Computed values

1. solid V(C12H18N)2 (C12H18N has SMILES c1c[cH-]c(CCN2CCCCC2)c1), molecular crystal, space group P21/c, 2 formula units per primitive cell: rev-vdW-DF2 (remark: this method missed its lab check on differences between like compounds; this functional's sublimation energies depend on the pseudopotentials) ΔE_sub (static, no vibrations) 159.3 kJ/mol, heat of sublimation at 298 K (approximated as static energy − 2RT) 154.4 kJ/mol, E(unrelaxed isolated molecule) − E(crystal per molecule) 184.1 kJ/mol, negative of the intramolecular strain energy in the crystal -24.8 kJ/mol
2. solid Sc(C12H22NO2)3 (C12H22NO2 has SMILES CCC(C=C([O-])C(C)(C)C)=NCCOC), molecular crystal, space group P21/c, 4 formula units per primitive cell, hypothetical packing copied from the Er analogue: PBE0-D4//rev-vdW-DF2 (remark: the same calculation in rev-vdW-DF2 missed its lab check on differences between like compounds) ΔE_sub (static, no vibrations) 148.8 kJ/mol, heat of sublimation at 298 K (approximated as static energy − 2RT) 143.8 kJ/mol, D4 dispersion correction to the static sublimation energy 192.1 kJ/mol
3. solid Cr(C12H13)2 (C12H13 has SMILES Cc1cc2c(C)ccc(C)[c-]2c1), molecular crystal, space group P21/c, 6 formula units per primitive cell: r²SCAN+rVV10//rev-vdW-DF2 (remark: the same calculation in rev-vdW-DF2 missed its lab check on differences between like compounds) ΔE_sub (static, no vibrations) 133.5 kJ/mol, heat of sublimation at 298 K (approximated as static energy − 2RT) 128.6 kJ/mol
4. sublimation Ga2(tBu)4(CH5N2)2(s) → Ga2(tBu)4(CH5N2)2(g) (CH5N2 has SMILES C[N-]N), molecular crystal, space group P21/c, 2 formula units per primitive cell, hypothetical packing copied from the Al analogue, an ordered model of a disordered crystal: PBE0-D4//rev-vdW-DF2 (remark: the same calculation in rev-vdW-DF2 missed its lab check on differences between like compounds) ΔE_sub (static, no vibrations) 107.4 kJ/mol, sublimation enthalpy ΔH_sub at 298 K 105.0 kJ/mol, D4 dispersion correction to the static sublimation energy 127.8 kJ/mol
5. solid Dy(C5Me5)2(allyl), molecular crystal, space group I-4, 4 formula units per primitive cell: rev-vdW-DF2 (remark: this method missed its lab check on differences between like compounds; this functional's sublimation energies depend on the pseudopotentials) ΔE_sub (static, no vibrations) 129.2 kJ/mol, heat of sublimation at 298 K (approximated as static energy − 2RT) 124.3 kJ/mol, E(unrelaxed isolated molecule) − E(crystal per molecule) 133.1 kJ/mol, negative of the intramolecular strain energy in the crystal -3.9 kJ/mol
6. sublimation 1/2 Ga2(C11H23NO3)2(Me)2(s) → GaC12H26NO3(g) (C11H23NO3 has SMILES COCCN(CC(C)(C)[O-])CC(C)(C)[O-]), molecular crystal, space group P-1, 1 formula unit per primitive cell, hypothetical packing copied from the Al analogue: rev-vdW-DF2 (remark: this method missed its lab check on differences between like compounds; this functional's sublimation energies depend on the pseudopotentials) ΔE_sub (static, no vibrations) 160.7 kJ/mol, sublimation enthalpy ΔH_sub at 298 K 155.1 kJ/mol
7. solid Zr(C12H28N2Si2)2 (C12H28N2Si2 has SMILES C[Si](C)(C)[N-]C1CCCCC1[N-][Si](C)(C)C), molecular crystal, space group P31, 3 formula units per primitive cell: r²SCAN-D4//rev-vdW-DF2 (remark: the same calculation in rev-vdW-DF2 missed its lab check on differences between like compounds) ΔE_sub (static, no vibrations) 125.8 kJ/mol, heat of sublimation at 298 K (approximated as static energy − 2RT) 120.8 kJ/mol, D4 dispersion correction to the static sublimation energy 99.1 kJ/mol
8. solid Cu(C8H23Si3)(C11H20N2) (C8H23Si3 has SMILES CC[Si-]([Si](C)(C)C)[Si](C)(C)C, C11H20N2 has SMILES CC(C)(C)n1[c-][n+](C(C)(C)C)cc1), molecular crystal, space group P-1, 2 formula units per primitive cell: PBE0-D4//rev-vdW-DF2 (remark: the same calculation in rev-vdW-DF2 missed its lab check on differences between like compounds) ΔE_sub (static, no vibrations) 132.3 kJ/mol, sublimation enthalpy ΔH_sub at 298 K 128.2 kJ/mol, D4 dispersion correction to the static sublimation energy 145.4 kJ/mol
9. sublimation Al2(C17H32N3)2(OMe)2(Me)2(s) → Al2(C17H32N3)2(OMe)2(Me)2(g) (C17H32N3 has SMILES CCN(CC)C(=NC1CCCCC1)[N-]C1CCCCC1), molecular crystal, space group C2/c, 2 formula units per primitive cell: PBE0-D4//rev-vdW-DF2 (remark: the same calculation in rev-vdW-DF2 missed its lab check on differences between like compounds) ΔE_sub (static, no vibrations) 169.3 kJ/mol, sublimation enthalpy ΔH_sub at 298 K 169.2 kJ/mol, D4 dispersion correction to the static sublimation energy 207.2 kJ/mol
10. sublimation In2(NHtBu)2(NMe2)4(s) → In2(NHtBu)2(NMe2)4(g), molecular crystal, space group P21/c, 2 formula units per primitive cell, hypothetical packing copied from the Al analogue: PBE0-D4//rev-vdW-DF2 (remark: the same calculation in rev-vdW-DF2 missed its lab check on differences between like compounds; the real compound may be bridged, and far less volatile) ΔE_sub (static, no vibrations) 116.5 kJ/mol, heat of sublimation at 298 K (approximated as static energy − 2RT) 111.5 kJ/mol, D4 dispersion correction to the static sublimation energy 133.8 kJ/mol
11. solid Os(C8H10O)(acac)2 (C8H10O has SMILES C1=CC2CC=CC(C1)O2), molecular crystal, space group P-1, 2 formula units per primitive cell, hypothetical packing copied from the Ru analogue: rev-vdW-DF2 (remark: this method missed its lab check on differences between like compounds; this functional's sublimation energies depend on the pseudopotentials) ΔE_sub (static, no vibrations) 147.7 kJ/mol, sublimation enthalpy ΔH_sub at 298 K 141.4 kJ/mol, E(unrelaxed isolated molecule) − E(crystal per molecule) 153.7 kJ/mol, negative of the intramolecular strain energy in the crystal -6.0 kJ/mol
12. solid Lu(C5Me5)2(allyl), molecular crystal, space group I-4, 4 formula units per primitive cell: PBE0-D4//rev-vdW-DF2 (remark: the same calculation in rev-vdW-DF2 missed its lab check on differences between like compounds) ΔE_sub (static, no vibrations) 104.7 kJ/mol, heat of sublimation at 298 K (approximated as static energy − 2RT) 99.8 kJ/mol, D4 dispersion correction to the static sublimation energy 120.5 kJ/mol
13. solid Cr(tBu-amd)2(C4H6N3) (C4H6N3 has SMILES Cc1n[n-]c(C)n1), molecular crystal, space group C2/c, 2 formula units per primitive cell: rev-vdW-DF2 (remark: this method missed its lab check on differences between like compounds; this functional's sublimation energies depend on the pseudopotentials) ΔE_sub (static, no vibrations) 149.2 kJ/mol, sublimation enthalpy ΔH_sub at 298 K 144.5 kJ/mol, E(unrelaxed isolated molecule) − E(crystal per molecule) 159.7 kJ/mol, negative of the intramolecular strain energy in the crystal -10.5 kJ/mol
14. sublimation Al3(CH2SiMe3)6H3(s) → Al3(CH2SiMe3)6H3(g) (CH2SiMe3 has SMILES C[Si](C)(C)[CH2-]), molecular crystal, space group P21/c, 4 formula units per primitive cell, an ordered model of a disordered crystal: PBE0-D4//rev-vdW-DF2 (remark: the same calculation in rev-vdW-DF2 missed its lab check on differences between like compounds) ΔE_sub (static, no vibrations) 143.9 kJ/mol, heat of sublimation at 298 K (approximated as static energy − 2RT) 139.0 kJ/mol, D4 dispersion correction to the static sublimation energy 177.7 kJ/mol
15. solid Co(C15H23Si2)2 (C15H23Si2 has SMILES C[Si](C)(C)c1cc([Si](C)(C)C)[c-]2ccccc12), molecular crystal, space group P21/c, 4 formula units per primitive cell: r²SCAN-D4//rev-vdW-DF2 (remark: the same calculation in rev-vdW-DF2 missed its lab check on differences between like compounds) ΔE_sub (static, no vibrations) 142.2 kJ/mol, heat of sublimation at 298 K (approximated as static energy − 2RT) 137.3 kJ/mol, D4 dispersion correction to the static sublimation energy 106.7 kJ/mol